Simulation summary

According to WC+SOC, InGaTe in P3m1, #156 has a D(E) averaged from about 0.2 eV below to about 0.2 eV above E_F of 0.331 states/eV per atom and an average band velocity magnitude at E_F of 7.904 10⁵ m/s. According to r2SCAN meta-GGA, Ta4VCrFe2 in P4/mmm, #123 has a total magnetic moment per atom of 0.26 μB per atom. According to MS-B86bl, the (11-20) surface of SrPtSb in P-6m2 (9.0 Å film) (remark: doubtful: it includes the strain energy of another functional's geometry) has a γ_surf of 0.86 J/m^2. According to DFT-LDA, the Ta5Pd (101) surface in P4/mmm, #123 (film thickness 12.4 Å) has an electron work function of 3.43 eV. At the HSE12 level, the (100) surface of RhPt5 in Cmmm (7.8 Å film) shows an electron work function of 5.62 eV. According to r²SCAN+D3(BJ), an antimony substitutional on selenium (site 2 of 2) in niobium(IV) selenide in P63/mmc, #194 (1/32 substitution) has a D(E) averaged from about 0.4 eV below to about 0.4 eV above E_F of 0.616 states/eV per atom. At the optPBE-vdW level, the (110) surface of Ag7Cu3 in P4mm (6.0 Å film) (remark: doubtful) shows a D(E) averaged from about 0.2 eV below to about 0.2 eV above E_F of 0.287 states/eV per atom. At the DFT (PBEsol) level, HfCoGe in P-62c, #190 shows a unit-cell edge length a of 6.644 angstrom and a cell parameter along the c axis of 6.899 angstrom.